Compound; Symmetry; Functional; Remark; Enthalpy of mixing ΔH_mix from the F-43m end members KNaSe and CsNaSe [meV atom⁻¹]
Cs3KNa4Se4; P-43m, cubic; DFT-r2SCAN; doubtful: the cell and its end members may not have kept one structure; 6.283